DFT results

harmonic transition-state theory on rev-vdW-DF2 run on reaction CH2CHCHO* + O* → CH2CHCO* + OH* on the Ru(0001) surface (remark: this method missed its lab check on barriers) finished: log10 of the forward rate coefficient in s⁻¹ per surface site at 200 °C, for unit coverages of the reactants = -1.1, log10 of the forward rate coefficient in s⁻¹ per surface site at 300 °C, for unit coverages of the reactants = 1.4, log10 of the forward rate coefficient in s⁻¹ per surface site at 400 °C, for unit coverages of the reactants = 3.1, log10(k_rev/s⁻¹) at 300 °C, per site at unit coverages = 4.4
harmonic transition-state theory on r2SCAN+rVV10//rev-vdW-DF2 run on decomposition of surface-bound MoBr2 to surface-bound MoBr and bromine adatom on Mo(110) (remark: the same calculation in rev-vdW-DF2 missed its lab check on barriers; the barrier may be too low, as DFT didn't follow the whole path) finished: log₁₀ of the forward rate constant k_f (s⁻¹) at 200 °C = 10.8, log₁₀ of the forward rate constant k_f (s⁻¹) at 300 °C = 11.1, log₁₀ of the forward rate constant k_f (s⁻¹) at 400 °C = 11.3, log10(k_rev/s⁻¹) at 300 °C, per site at unit coverages = 9.8